Calculated properties

DFT-PBEsol predicts that HfZrV<sub>10</sub> in C2/m, #12 (+1.6% biaxial strain parallel to (001), zero out-of-plane strain) has a calculated electronic band gap of 0.0 eV.
r²SCAN+D3(BJ)-ATM+SOC gives CsLaSeTe in R3m, #160 an orientationally averaged effective hole mass (harmonic average) of 0.586 mₑ.